## H2S adsorbed on bare amorphous Al2O3, coverage 0.90 per nm², intact
r2SCAN+rVV10 results
remark: one small patch, and a learned potential made the glass; at best metastable, as a reacted form is lower in r2SCAN+rVV10
shortest bond from adsorbate S to surface Al: 2.48 Å
shortest hydrogen bond donated by the adsorbate's S-H group, H···O distance: 2.24 Å
largest change in S–H bond distance upon adsorption: 0.017 Å